Calculated properties

Within r2SCAN meta-GGA, SiB3 (Imma) is found to have a B0 of 163 GPa.

Within r2SCAN meta-GGA, Lu7TiPt16Cu8 (P4/mmm) is found to have a magnetic moment per atom of 0.00 Bohr magnetons per atom.

Within HSE06 hybrid DFT, TlBaMg2VO4(PO4)2 (P-3) is found to have a calculated Eg^dir of 3.81 eV and a calculated SOC-corrected band gap of 3.80 eV.

Y6Zr21C26 (Fm-3m) was studied in r2SCAN meta-GGA, where its mean atomic volume equals 13.9 Å³ per atom.

Within HSE06 hybrid DFT, Zn4Sb2O9 (P-3c1) is found to have a calculated Eg^dir of 3.42 eV, a calculated SOC-corrected band gap of 3.15 eV, a ρ_calc of 6.55 g/cm^3 and a decomposition energy ΔEd (compound minus competing phases) of 50 meV per atom.

Within r2SCAN meta-GGA, the (001) SmRh2Ge2 surface (I4/mmm) (alt. termination) is found to have a surface energy of 1.33 J m-2.

Within r2SCAN meta-GGA, the (100) surface of Ba2Mg2Bi3 (C2/m) is found to have an adsorption energy of the undissociated CH4 molecule with the r²SCAN meta-GGA of -0.16 eV.

Within HSE06 with spin-orbit coupling where it matters, averaged at 300 K, over all directions, Be2Ga5P5Se2 (Pmn21) is found to have a HSE06 mean hole effective mass mh* of 0.38 m0.

Within HSE06 hybrid DFT, Sm2MgZrO6 (P21/c) is found to have a mean atomic volume of 12.6 Å³ per atom.

Within r2SCAN meta-GGA, ScInSe3 (R3c) is found to have a calculated Eg of 1.50 eV.

Within r2SCAN meta-GGA, MgSi2B12 (Imma) is found to have a ΔHf of -0.06 eV atom⁻¹.

ordered BaTe0.5S0.5 (R-3m) was studied in r²SCAN+rVV10, where its mean atomic volume equals 37.5 Å³ per atom.